Calculated properties

HLaO (space group R-3m) by PBEsol → formation enthalpy -2.28 eV per atom
HgNi2Sc3 (space group P4/mmm) by r²SCAN → mean atomic volume 17.5 Å^3/atom
TaNbAl6 (space group Cmmm) by HSE06 (remark: doubtful: it includes the strain energy of another functional's geometry) → energy relative to the P4/mmm ordering -0.260 meV per atom
CoFe8Ni (space group P3m1) by EAM (force field) → lowest optical phonon frequency at Γ (imaginary shown as negative) 30.01 cm-1
Mg3Pd4Sn2 (space group P-3m1) by vdW-DF-cx → D(E) averaged from about 0.2 eV below to about 0.2 eV above EF 0.293 states/eV per atom
Ba2CuSi2O7 (space group P-421m) by r2SCAN0 → net spin moment 0.08 μ_B/atom
CuNi4In (space group P-6m2) by SevenNet-l3i5 (machine-learned potential) (remark: without LO-TO splitting) → highest phonon wavenumber at q = 0 (without LO–TO splitting) 270 cm-1
Au2InTi (space group P4/mmm) by PBEsol → bulk modulus 122 GPa
ordered ZnS0.5Te0.5 (space group I-42d) by PBEsol → electron effective mass m* 0.12 m0
F2HLi (space group R-3m), (11-20) biaxial strain, ε = +3% by LDA → calculated bandgap energy 7.84 eV
Pt4S6Se4Sn (space group P3m1), pressurized to 0.5 GPa by r2SCAN+rVV10 → calculated bandgap energy 0.29 eV
CuInSnTeSe3 (space group P1), -2.4% uniaxial strain along [010] by HSE06 → lattice constant a 5.705 Å, cell parameter along the b axis 5.862 Å, length of lattice vector c 7.091 Å, mass per unit volume 5.551 g cm⁻³, average nearest-neighbor distance 2.520 Å, shortest Cu–neighbor distance in the first coordination shell 2.465 Å
H16Na2O12S (space group P-1), ε_biax = +2.25% in the (001) plane, all other strains zero by HSE06+D3 → calculated minimum direct band gap 6.927 eV
Br5CuNa4 (space group R3m) by HSE12 → calculated minimum direct band gap 3.454 eV
AsCaCu4Sb (space group Cmmm) by OFR2 → D(E) averaged from about 0.4 eV below to about 0.4 eV above EF 0.241 states/eV per atom
Au3Co4CuNi2Pt6 (space group P1) by PBEsol → net spin moment 0.63 μ_B/atom
MgPb4S5 (space group R-3m), -1% uniaxial strain along [11-20] by r²SCAN → strain energy per atom 0.518 meV per atom, uniaxial stress σ (positive in tension) -0.639 GPa
Au2GaMg2 (space group Immm) by PET-OMat-S (machine-learned potential) (remark: without LO-TO splitting) → highest phonon wavenumber at q = 0 (without LO–TO splitting) 257 cm-1
HgMg2SeTe4Zn2 (space group Cm), (010) biaxial strain, ε = +2% by PBEsol → mean atomic volume 30.8 Å^3/atom
Co2Cu3W3 (space group P-62m), fixed Ti3Co2Cu3 cell by r²SCAN (remark: doubtful: the average over energy may be far from the value at the Fermi level itself, and can even change the other way) → D(E) averaged from about 0.2 eV below to about 0.2 eV above EF 0.809 states/eV per atom
Br3In2Na (space group Immm) by LAK → mean atomic volume 34.7 Å^3/atom
HfTiTe4 (space group P2/c) by rVV10 → mean atomic volume 29.7 Å^3/atom
Au3CuRe (space group C2/c), (100) biaxial strain, ε = -2% by r²SCAN → D(E) averaged from about 0.2 eV below to about 0.2 eV above EF 0.450 states/eV per atom, spin polarization near the Fermi level 24.19 %, largest local magnetic moment (spin contribution) 1.769 μ_B
CdLiPS4 (space group I-4) by TPSS (remark: doubtful: it includes the strain energy of another functional's geometry) → formation enthalpy -0.63 eV per atom